DFT results

Formula & Space group & Case & Method & Remark & Result & lab value \\
\hline
Li2SeI6 & R-3 & - & MACE-MPA-0+D3(BJ) (machine-learned potential) & - & ΔH_f -0.86 eV per atom & - \\
MnFeCoNi & P3m1 & (11-20) surface, 3.7 Å film & MEAM (force field) & - & E_surf 1.98 J m-2 & - \\
Fe2Si & P-62m & Os-for-Fe substitution (13-fold site), 1 in every 18 substituted & PBEsol+DMFT & - & highest long-lived on-site d-electron moment in the paramagnetic (PM) phase 1.890 μ_B; largest instantaneous d-shell magnetic moment 2.326 μ_B & - \\
BiHfMg & I4/mmm & - & hybrid DFT (HSE06) & - & ΔH_f -0.29 eV per atom & - \\
Ca2HfO4 & Pbam & (100) surface, 5.7 Å film & DFT-PBEsol & - & ionisation energy 5.09 eV & - \\
Zn3Ni6VTa2 & Cmmm & - & DFT (r2SCAN) & - & ρ 10.72 g cm⁻³; average nearest-neighbor distance ⟨d_NN⟩ 2.518 Å; a-axis lattice constant 3.782 Å; b-axis length 11.36 Å; lattice constant c 6.934 Å; average bond length from V to its 12 closest atoms 2.625 Å & - \\
Pd4LaGe2 & P42/mnm & - & MS-B86bl & - & density of states N(E) averaged over approximately E_F ± 0.4 eV 0.541 states/eV per atom & - \\
BiCuO2 & C2/m & (010) surface, 3.6-Å-thick slab & HISS & - & ionisation energy 6.00 eV & - \\
AuRhMg2 & P4/mmm & (110) surface, 13.7-Å-thick slab & r2SCAN+D3(BJ)-ATM & - & electron work function 4.36 eV & - \\
AlCuNiNb & F-43m & (110) surface, 6.3-Å-thick slab & r2SCAN+rVV10 & - & electron work function 4.67 eV & - \\
rocksalt GaN & - & (110) surface, 4.5-Å-thick slab & DFT (r2SCAN) & - & E_surf 2.38 J m-2 & - \\
In8AuAg3 & P422 & - & DFT (LDA) & - & ΔH_f -0.10 eV per atom & - \\
Al2CaSe4 & I422 & (100) surface, 3.7-Å-thick slab & hybrid DFT (HSE06) & - & theoretical min. direct gap 3.800 eV & - \\
Ca2Cu3ZnGa4 & P-4m2 & neutral Ca-on-Ga antisite (site 2 of 3), 30-atom cell, from the pure elements & r2SCAN-L & doubtful: it includes the strain energy of another functional's geometry & defect formation enthalpy ΔH_f 1.20 eV & - \\
Ag2SnSe2Te & Cmc21 & (010) surface, 3.8 Å film & HISS & - & theoretical electronic band gap 2.12 eV & - \\
AuPd4 & Immm & - & SevenNet-0 (machine-learned potential) & - & average volume per atom 16.0 Å³/atom & - \\
Ag3CuSr4Ba4Sb4 & P-43m & - & DFT-PBEsol & doubtful: the gap is so narrow that the bands may be crossed or inverted & theoretical electronic band gap 0.11 eV & - \\
SrCuInS3 & P21/m & - & r2SCAN+D3(BJ)-ATM & - & ΔH_f -1.28 eV per atom & - \\
Ag2BaSiSe2Te2 & C2 & (100) surface, 14.7-Å-thick slab & vdW-DF-cx & doubtful: it includes the strain energy of another functional's geometry & E_surf 0.38 J m-2 & - \\
Pb3SeTe2 & P4/nmm & (100) surface, 11.3 Å film & hybrid DFT (HSE06) & - & ionisation energy 4.92 eV & - \\
Mg2LaZn2Sn2 & R-3m & - & DFT-PBEsol & - & incompressibility 57 GPa & - \\
InAu2Pd & I-4m2 & neutral Au vacancy (site 2 of 2), relative to the pure elements, supercell of 32 atoms & optB88-vdW & doubtful: it includes the strain energy of another functional's geometry & defect formation enthalpy ΔH_f 0.11 eV & - \\
V3Te2 & I4/mmm & P substituting for Te, 1 in 10 & r2SCAN+D3(BJ) & - & a-axis lattice constant 3.243 Å; lattice constant c 17.69 Å; average distance from the dopant site to its 5 nearest neighbors 2.435 Å; relative change in volume per atom -1.713 % & - \\
ScClI2 & C2/m & 2D form, 1-layer-thick film & HSE06+D3 & - & cleavage energy E_cl 0.11 J m-2 & - \\
Pb6SSe2Te3 & P3m1 & In-for-Pb substitution (site 1 of 6), 1 in every 18 substituted & DFT (r2SCAN) & - & total spin moment per cell 1 μ_B; maximum local spin moment 0.249 μ_B & - \\
GeSi5 & Pmn21 & (100) surface, film thickness: 7.7 Å, termination: H & HSEsol & - & ionisation energy 5.08 eV & - \\
RuZr6Se2 & P-62m & - & hybrid DFT (HSE06) & - & ΔH_f -0.83 eV per atom & - \\
Ag2CaLi2P2 & R-3m & (10-11) surface, 7.3-Å-thick slab & r2SCAN+D4+SOC & - & electron affinity (EA) 2.89 eV & - \\
CaLi2I4 & C2/m & - & DFT (r2SCAN) & - & theoretical electronic band gap 4.35 eV & - \\
InPdCoHf & F-43m & Ni-for-Pd substitution, 1 in every 8 substituted & DFT-PBEsol & - & density of states N(E) averaged over approximately E_F ± 0.4 eV 0.750 states/eV per atom; maximum local spin moment 0.853 μ_B & - \\
delafossite AlCuO2 & R-3m & - & hybrid DFT (HSE06) & - & a-axis lattice constant 2.855 Å; lattice constant c 16.93 Å; ρ 5.108 g cm⁻³; average nearest-neighbor distance ⟨d_NN⟩ 1.873 Å; smallest interatomic separation 1.861 Å & a = 2.852, c = 16.83 Å (delafossite, powder X-ray diffraction), density 5.06 g/cm³ (delafossite) \\
V2HfO7 & Pa-3 & In-for-vanadium substitution, 1 in every 8 substituted & PBEsol+U & - & theoretical largest eigenvalue gap in the neighborhood of the Fermi level 2.359 eV; theoretical highest occupied to lowest unoccupied eigenvalue gap 0.139 eV & - \\